Y4PNS2 in P2/m was studied in r²SCAN, where its elastic constant (C46) equals 20.7 GPa.
Within r²SCAN+rVV10, Ga2SnBi2 in I4/mmm is found to have an elastic constant (C11) of 68.6 GPa, an elastic constant (C12) of 49.3 GPa, an elastic constant (C13) of 45.1 GPa, an elastic constant (C33) of 77.6 GPa, an elastic constant (C44) of 9.2 GPa and an elastic constant (C66) of 22.1 GPa.
Within r²SCAN, RhCu2 in P-3m1 is found to have an elastic constant (C11) of 343 GPa, an elastic constant (C12) of 141 GPa, an elastic constant (C13) of 121 GPa, an elastic constant (C33) of 324 GPa, an elastic constant (C44) of 65.2 GPa and an elastic constant (C14) of -30.9 GPa.
intermetallic ScRh5 in Cmmm was studied in r²SCAN, where its elastic constant (C44) equals 141 GPa, its elastic constant (C55) equals 145 GPa and its elastic constant (C66) equals 134 GPa.
Within r²SCAN+rVV10, Mg(ClO3)2·2H2O in P21/c is found to have an elastic constant (C44) of 21.8 GPa, an elastic constant (C55) of 21.0 GPa, an elastic constant (C66) of 12.1 GPa, an elastic constant (C15) of 5.4 GPa, an elastic constant (C25) of 1.6 GPa and an elastic constant (C35) of 3.8 GPa.
Within r²SCAN+U, NiCoO3 in P-1 is found to have an elastic constant (C11) of 371 GPa, an elastic constant (C12) of 139 GPa, an elastic constant (C13) of 137 GPa, an elastic constant (C22) of 361 GPa, an elastic constant (C23) of 139 GPa and an elastic constant (C33) of 308 GPa.
Na3MoO4Cl in P4/nmm was studied in r²SCAN, where its elastic constant (C11) equals 78.1 GPa, its elastic constant (C12) equals 20.7 GPa, its elastic constant (C13) equals 22.2 GPa, its elastic constant (C33) equals 69.7 GPa, its elastic constant (C44) equals 21.0 GPa and its elastic constant (C66) equals 23.8 GPa.
Mn3O4F2 in P21/c was studied in r²SCAN+U, where its elastic constant (C44) equals 89.9 GPa, its elastic constant (C55) equals 78.0 GPa, its elastic constant (C66) equals 109 GPa, its elastic constant (C15) equals 33.9 GPa, its elastic constant (C25) equals -8.3 GPa and its elastic constant (C35) equals 49.4 GPa.
Within r²SCAN, intermetallic BaZnGa3 in I4mm is found to have an elastic constant (C11) of 84.8 GPa, an elastic constant (C12) of 30.4 GPa, an elastic constant (C13) of 40.5 GPa, an elastic constant (C33) of 86.5 GPa, an elastic constant (C44) of 41.6 GPa and an elastic constant (C66) of 33.9 GPa.
Within r²SCAN+rVV10, BiPaS4 (bismuth protactinium sulfide) in C2/m is found to have an elastic constant (C46) of -12.1 GPa.
ZrO2 in Pbca was studied in r²SCAN, where its elastic constant (C44) equals 105 GPa, its elastic constant (C55) equals 81.7 GPa and its elastic constant (C66) equals 85.0 GPa.
Within r²SCAN, intermetallic BaMgGaAl2 in Imm2 is found to have an elastic constant (C44) of 49.4 GPa, an elastic constant (C55) of 51.3 GPa and an elastic constant (C66) of 38.6 GPa.
Within r²SCAN, Y4Pt3Cu in Pm is found to have an elastic constant (C11) of 144 GPa, an elastic constant (C12) of 92.7 GPa, an elastic constant (C13) of 70.7 GPa, an elastic constant (C22) of 145 GPa, an elastic constant (C23) of 83.7 GPa and an elastic constant (C33) of 122 GPa.
Within r²SCAN, ScMg4Zn7 in P3m1 is found to have an elastic constant (C11) of 128 GPa, an elastic constant (C12) of 45.1 GPa, an elastic constant (C13) of 43.5 GPa, an elastic constant (C33) of 114 GPa, an elastic constant (C44) of 27.9 GPa and an elastic constant (C14) of -2.5 GPa.
Sr2MgN2 (strontium magnesium nitride) in Ibam was studied in r²SCAN (remark: elastically unstable), where its elastic constant (C44) equals -12.2 GPa, its elastic constant (C55) equals -2.4 GPa and its elastic constant (C66) equals 53.4 GPa.
intermetallic Ba2SrIn2 in C2/m was studied in r²SCAN, where its elastic constant (C44) equals 4.8 GPa, its elastic constant (C55) equals 8.0 GPa, its elastic constant (C66) equals 8.2 GPa, its elastic constant (C15) equals 3.7 GPa, its elastic constant (C25) equals 2.0 GPa and its elastic constant (C35) equals -1.1 GPa.